Simulation summary

PET-OMat-S (machine-learned potential) gives tetragonal TaPd6Al (space group P4/mmm) (+2% [001] uniaxial strain, lateral dimensions fixed) a strain energy of 4.294 meV atom⁻¹ and a uniaxial stress σ (positive in tension) of 4.619 GPa.
DFT (r2SCAN) predicts that tetragonal La3Ni2 (space group I4/mmm) has an atomic volume of 25.9 Å³/atom.
rVV10 gives triclinic C34H42N6NiS4 (space group P-1) (remark: doubtful: the cell isn't fully relaxed) a calculated electronic band gap of 0.46 eV.
GLLB-SC gives orthorhombic Li2HgGeS2Se2 (space group Fmm2) ((001) biaxial strain, ε = +2%) a CBM effective mass of 0.20 m_0.
PBEsol+D3(BJ) gives α-bismuth (remark: doubtful: the k-mesh, or the interpolation on it, may be too coarse) a density of states within about 0.2 eV of the Fermi energy of 0.110 states/eV per atom.
r2SCAN+rVV10 gives a free-standing 2D crystal of ordered GeS1.5Te0.5 a work function Φ of 5.37 eV.
hybrid DFT (HSE06) gives rhombohedral lead zirconate (space group R-3) (remark: doubtful: it relaxed to a cell whose proportions differ from the given one's by over 8%) a bulk modulus B of 26 GPa. Experiment gives PbZrO3 (orthorhombic (I), Pbam) a bulk modulus of 154 GPa (Birch-Murnaghan fit with K' fixed at 4, high-pressure X-ray diffraction).
DFT (r2SCAN) gives rhombohedral antimony selenide (space group R-3c) a formation energy of -0.19 eV per atom. In experiments on Sb2Se3 (orthorhombic, Pnma), the formation enthalpy is -127.6 kJ/mol (298 K).